Task: estimate the evGW@r2SCAN result for Bi substituting for Sb in Ga5AlAs5Sb (Cm) (1 in 4).
Answer: computed largest energy gap near the Fermi level 1.300 eV and computed HOMO-LUMO gap 1.300 eV

Q: What does r2SCAN+rVV10 give for a Na-on-Sr substitution in strontium vanadium oxide SrV2O5 (P2_1/m) (sublattice concentration 1/4)?
A: The computed largest energy gap near the Fermi level is 2.100 eV and the computed HOMO-LUMO gap is 0.000 eV.